Rh4SbZn3 (space group No. 139), (100) surface, 6.5 Å thick film by PBEsol -> γ_surf 1.67 J/m²
Hf5Fe4Pd (space group P4/mmm), (110) surface, 8.7 Å film by HSE12s (remark: doubtful: it includes the strain energy of another functional's geometry) -> γ_surf 2.63 J/m²
Hf2Rh3Ti (space group No. 123), (101) surface, 8.8 Å thick film by optB88-vdW (remark: doubtful: it includes the strain energy of another functional's geometry) -> γ_surf 2.29 J/m²
Ge2PtRh (space group No. 31), (010) surface, 16.6 Å thick film by HSE03 (remark: doubtful: it includes the strain energy of another functional's geometry) -> γ_surf 2.09 J/m²
Ba5Mg (space group No. 123), (110) surface, 9.2 Å thick film by r2SCAN -> γ_surf 0.34 J/m²
SrScIn (space group P4/nmm), (100) surface, 7.4 Å film by PET-OMAD-S (machine-learned potential) -> γ_surf 0.82 J/m²
Ca3CrN3 (space group No. 63), (001) surface, 12.5 Å thick film by r2SCAN+rVV10 (remark: doubtful: it includes the strain energy of another functional's geometry) -> γ_surf 0.99 J/m²
Au2Pd6Pt (space group No. 12), (001) surface, 15.8 Å thick film by EAM (force field) -> γ_surf 1.46 J/m²
LaMnO6Sb (space group No. 149), (11-20) surface, 5.1 Å thick film by r2SCAN+SOC (remark: doubtful: it includes the strain energy of another functional's geometry) -> γ_surf 1.26 J/m²
Hg2Se3Te2Zn3 (space group No. 8), (010) surface, 8.5 Å thick film by HSE06 -> γ_surf 0.20 J/m²
Cu5Pd7 (space group No. 12), (100) surface, 7.2 Å thick film by r2SCAN (remark: doubtful: the cells may differ in a second way, such as a distortion that only some of them made, so their differences needn't come from the stated change) -> γ_surf 1.70 J/m²
Fe3Pt (space group I4/mmm), (100) surface, 9.1 Å film by PBEsol -> γ_surf 2.55 J/m²
SrGaN (space group P4/nmm), (100) surface, 5.7 Å film by MACE-MPA-0 (machine-learned potential) -> γ_surf 0.84 J/m²
InNiSc2 (space group No. 123), (110) surface, 11.2 Å thick film by MACE-MPA-0 (machine-learned potential) -> γ_surf 1.02 J/m²
CuTiZr2 (space group No. 123), (110) surface, 8.7 Å thick film by PET-MAD-S 1.6 (machine-learned potential) -> γ_surf 1.74 J/m²
Al4CoNi4Ti (space group No. 8), (010) surface, 4.1 Å thick film by vdW-DF2 (remark: doubtful: it includes the strain energy of another functional's geometry) -> γ_surf 1.36 J/m²
Mg5NiZn4 (space group No. 123), (110) surface, 9.0 Å thick film by WC (remark: doubtful: it includes the strain energy of another functional's geometry) -> γ_surf 1.12 J/m²
CuTeY2 (space group No. 63), (001) surface, 8.7 Å thick film by PBEsol -> γ_surf 1.08 J/m²
CaMg2AsSb (space group P3m1), (11-20) surface, 13.5 Å film by MS-PBEl (remark: doubtful: it includes the strain energy of another functional's geometry) -> γ_surf 0.67 J/m²
Cd2Hg3S3Se2 (space group No. 44), (010) surface, 6.3 Å thick film by PBEsol -> γ_surf 0.31 J/m²
Br2Cl4Cs2Te (space group No. 139), (100) surface, 11.3 Å thick film by LDA (remark: doubtful: it includes the strain energy of another functional's geometry) -> γ_surf 0.15 J/m²
sodium peroxide (space group No. 71), (010) surface, 14.5 Å thick film by HSE06 -> γ_surf 0.51 J/m²
CoGeZr (space group No. 62), (001) surface, 14.3 Å thick film by SOGGA (remark: doubtful: it includes the strain energy of another functional's geometry) -> γ_surf 2.73 J/m²
Br2Cl4Cs2Zr (space group No. 12), (001) surface, 12.2 Å thick film by MACE-MPA-0 (machine-learned potential) -> γ_surf 0.05 J/m²
AsGa3InN3 (space group No. 8), (010) surface, 8.7 Å thick film by PBEsol -> γ_surf 0.48 J/m²
MgNiO3 (space group No. 148), (0001) surface, 13.5 Å thick film by r2SCAN+rVV10 -> γ_surf 1.20 J/m²
FeGe2NaO6 pyroxene, (001) surface, 10.5 Å thick film by PET-OMat-S (machine-learned potential) (remark: not the ground state) -> γ_surf 1.00 J/m²
Zr4AuIn3 (space group P4/mmm), (110) surface, 6.6 Å film by HSE06 (remark: doubtful: it includes the strain energy of another functional's geometry) -> γ_surf 1.44 J/m²
AgCu (space group No. 123), (110) surface, 4.1 Å thick film by vdW-DF-C09 (remark: doubtful: it includes the strain energy of another functional's geometry) -> γ_surf 1.74 J/m²
CdO (space group P63/mmc), (0001) surface, 11.8 Å film by WC (remark: doubtful: it includes the strain energy of another functional's geometry) -> γ_surf 0.55 J/m²; vs experiment: CdO (Fm-3m): mean surface energy = 0.5 J/m² (rough surface enthalpy from heat of dissolution of powder, heat of solution calorimetry)
TaAl (space group I41/amd), (101) surface, 10.7 Å film by r2SCAN -> γ_surf 2.17 J/m²
strontium digermanide (space group No. 166), (11-20) surface, 8.2 Å thick film by PBEsol+D3(BJ) (remark: doubtful: it includes the strain energy of another functional's geometry) -> γ_surf 1.08 J/m²